First-principles data

crystal	space group	system	method	remark	result
NiSbSe	P213, no. 198	r2SCAN-relaxed structure	HSE	-	product ρλ of resistivity and mean free path (constant mean free path) 24.2 ×10⁻¹⁶ Ω m²
WNiP2	P63/mmc, no. 194	r2SCAN-relaxed structure	r²SCAN	-	product ρλ of resistivity and mean free path (constant mean free path, along a) 21.8 ×10⁻¹⁶ Ω m²; product ρλ of resistivity and mean free path (constant mean free path, along c) 19.9 ×10⁻¹⁶ Ω m²; product ρλ of resistivity and mean free path (constant mean free path, from the conductivity's mean over directions) 21.1 ×10⁻¹⁶ Ω m²
CsCu4Se3	P4/mmm, no. 123	r2SCAN-relaxed structure	LAK	-	product ρλ of resistivity and mean free path (constant mean free path, along a) 24.2 ×10⁻¹⁶ Ω m²; product ρλ of resistivity and mean free path (constant mean free path, along c) 133 ×10⁻¹⁶ Ω m²; product ρλ of resistivity and mean free path (constant mean free path, from the conductivity's mean over directions) 33.3 ×10⁻¹⁶ Ω m²
La2Pd2In	P4/mbm, no. 127	r2SCAN-relaxed structure	GGA-PBEsol	-	product ρλ of resistivity and mean free path (constant mean free path, along a) 18.9 ×10⁻¹⁶ Ω m²; product ρλ of resistivity and mean free path (constant mean free path, along c) 17.6 ×10⁻¹⁶ Ω m²; product ρλ of resistivity and mean free path (constant mean free path, from the conductivity's mean over directions) 18.4 ×10⁻¹⁶ Ω m²
Li2La2Si3	Cmcm, no. 63	r2SCAN-optimized geometry with lattice parameters a < c < b	HSE	-	product ρλ of resistivity and mean free path (constant mean free path, along a) 66.4 ×10⁻¹⁶ Ω m²; product ρλ of resistivity and mean free path (constant mean free path, along b) 166 ×10⁻¹⁶ Ω m²; product ρλ of resistivity and mean free path (constant mean free path, along c) 68.9 ×10⁻¹⁶ Ω m²; product ρλ of resistivity and mean free path (constant mean free path, from the conductivity's mean over directions) 84.3 ×10⁻¹⁶ Ω m²
Zr3Al3C5	P63/mmc, no. 194	r2SCAN-relaxed structure	LAK	-	product ρλ of resistivity and mean free path (constant mean free path, along a) 22.5 ×10⁻¹⁶ Ω m²; product ρλ of resistivity and mean free path (constant mean free path, along c) 1560 ×10⁻¹⁶ Ω m²; product ρλ of resistivity and mean free path (constant mean free path, from the conductivity's mean over directions) 33.5 ×10⁻¹⁶ Ω m²
Li2AuIn	F-43m, no. 216	-	LAK	not checked against measurements	product ρλ of resistivity and mean free path (constant mean free path) 9.80 ×10⁻¹⁶ Ω m²
BaCd	Pm-3m, no. 221	r2SCAN-relaxed structure	r2SCAN with spin–orbit coupling	-	product ρλ of resistivity and mean free path (constant mean free path) 15.9 ×10⁻¹⁶ Ω m²
LuSi	Cmcm	-	HSE	not checked against measurements	product ρλ of resistivity and mean free path (constant mean free path, along a) 46.2 ×10⁻¹⁶ Ω m²; product ρλ of resistivity and mean free path (constant mean free path, along b) 31.7 ×10⁻¹⁶ Ω m²; product ρλ of resistivity and mean free path (constant mean free path, along c) 7.46 ×10⁻¹⁶ Ω m²; product ρλ of resistivity and mean free path (constant mean free path, averaged over directions) 16.0 ×10⁻¹⁶ Ω m²
L10 CuAu	P4/mmm	-	RPBE	not checked against measurements; the lattice has imaginary phonons at 295 K in one or more functionals	product ρλ of resistivity and mean free path (constant mean free path, along a) 7.91 ×10⁻¹⁶ Ω m²; product ρλ of resistivity and mean free path (constant mean free path, along c) 9.27 ×10⁻¹⁶ Ω m²; product ρλ of resistivity and mean free path (constant mean free path, averaged over directions) 8.32 ×10⁻¹⁶ Ω m²
LuNiPb	P-62m	r2SCAN structure	r²SCAN	-	product ρλ of resistivity and mean free path (constant mean free path, along a) 54.3 ×10⁻¹⁶ Ω m²; product ρλ of resistivity and mean free path (constant mean free path, along c) 10.6 ×10⁻¹⁶ Ω m²; product ρλ of resistivity and mean free path (constant mean free path, from the conductivity's mean over directions) 22.9 ×10⁻¹⁶ Ω m²
rutile IrO2	-	-	RPBE	not checked against measurements	product ρλ of resistivity and mean free path (constant mean free path, along a) 11.0 ×10⁻¹⁶ Ω m²; product ρλ of resistivity and mean free path (constant mean free path, along c) 16.2 ×10⁻¹⁶ Ω m²; product ρλ of resistivity and mean free path (constant mean free path, averaged over directions) 12.3 ×10⁻¹⁶ Ω m²